At the r2SCAN+rVV10 with HSE06 band edges level, Fm-3m NaF(100) on Pm-3m SrTiO3(100) shows a valence offset (film less substrate) of -2.31 eV and a conduction offset (film less substrate) of 3.19 eV.
At the r2SCAN+rVV10 with HSE06 band edges level, a Pca2_1 zirconia(100)/Fd-3m carbon(100) stack shows a valence offset (film less substrate) of -3.39 eV and a conduction offset (film less substrate) of -3.19 eV.
According to r2SCAN+rVV10 with HSE06 band edges, a Pnma calcium titanate (001)/Pnma gadolinium aluminate (001) stack, lattice match 3 (remark: 4f levels left out) has a valence offset (film less substrate) of -0.174 eV and a conduction offset (film less substrate) of -3.08 eV.
According to r2SCAN+rVV10 with HSE06 band edges, a C2/c niobium pentoxide (100)/C2/c tantalum pentoxide (100) stack has a valence offset (film less substrate) of -0.139 eV and a conduction offset (film less substrate) of -0.719 eV.
According to r2SCAN+rVV10 with HSE06 band edges, R-3m BaNiF6(11-20) on R-3m SrNiF6(11-20) has a valence offset (film less substrate) of -0.170 eV and a conduction offset (film less substrate) of -0.0241 eV.
At the r2SCAN+rVV10 with HSE06 band edges level, a C2/m gallium oxide (100)/P4_2/mnm titanium dioxide (100) stack shows a valence offset (film less substrate) of -0.496 eV and a conduction offset (film less substrate) of 0.297 eV.
According to r2SCAN+rVV10 with HSE06 band edges, an I-4 InPS4(100)/P4_2/mnm tin dioxide (101) stack has a valence offset (film less substrate) of 1.29 eV and a conduction offset (film less substrate) of 1.90 eV.
At the r2SCAN+rVV10 with HSE06 band edges level, a P4/nmm tin monoxide (001)/I-42d CuBSe2(101) stack shows a valence offset (film less substrate) of 0.363 eV and a conduction offset (film less substrate) of -1.74 eV.
According to r2SCAN+rVV10 with HSE06 band edges, a Fm-3m sodium chloride (100)/Fm-3m tin telluride (100) stack has a valence offset (film less substrate) of -3.49 eV and a conduction offset (film less substrate) of 2.95 eV.
At the r2SCAN+rVV10 with HSE06 band edges level, a R-3m calcium cyanamide (01-12)/Fd-3m silicon(100) stack shows a valence offset (film less substrate) of -2.57 eV and a conduction offset (film less substrate) of 1.17 eV.
At the r2SCAN+rVV10 with HSE06 band edges level, a Fm-3m lithium iodide (100)/Pm-3m strontium zirconate (100) stack, lattice match 3 shows a valence offset (film less substrate) of 1.01 eV and a conduction offset (film less substrate) of 1.12 eV.
At the r2SCAN+rVV10 with HSE06 band edges level, P42/mnm MgF2(101) on Pnma BeAl2O4(100) shows a valence offset (film less substrate) of -2.67 eV and a conduction offset (film less substrate) of -1.44 eV.
According to r2SCAN+rVV10 with HSE06 band edges, a Cmc2_1 barium magnesium fluoride (010)/Fm-3m lead telluride (110) stack has a valence offset (film less substrate) of -5.16 eV and a conduction offset (film less substrate) of 3.92 eV.
According to r2SCAN+rVV10 with HSE06 band edges, an I4_1/amd lutetium orthovanadate (100)/Fm-3m hafnium oxide (111) stack has a valence offset (film less substrate) of -0.394 eV and a conduction offset (film less substrate) of -1.40 eV.
At the r2SCAN+rVV10 with HSE06 band edges level, a Fd-3m silicon(110)/P-4m2 Ga2AsP(100) [zincblende (110)] stack shows a valence offset (film less substrate) of -0.0692 eV and a conduction offset (film less substrate) of -0.713 eV.
According to r2SCAN+rVV10 with HSE06 band edges, a Fm-3m barium fluoride (110)/I-42d silver gallium telluride (110) stack has a valence offset (film less substrate) of -4.57 eV and a conduction offset (film less substrate) of 3.20 eV.